First-principles data

HSE06 ΔSCF on r2SCAN+rVV10 geometries predicts that a surface Hf atom (bonded to 6 O, and to O of the adsorbate; 1.0 Å below the adsorbate-free surface's top heavy atom) beside the adsorbed product of the step O-Hf(C5H5)(NMe2)2* + H2O → O-Hf(C5H5)(NMe2)(OH)* + HNMe2 (earlier: HfCp(NMe2)3 binds at O-H and loses NMe2 as HNMe2) on hydroxylated monoclinic HfO2(001) surface (7.6 bridging OH/nm²) (coverage 0.95 per nm²) (remark: its lab check passed, but had no case like this; its calibration, in a metal, may not carry over; the product may have lower forms; less sure for a transition metal in a compound) has a core-level Hf 4f7/2 binding energy (from the vacuum level of the adsorbate-free surface, calibrated to one measured line) of 21.44 eV.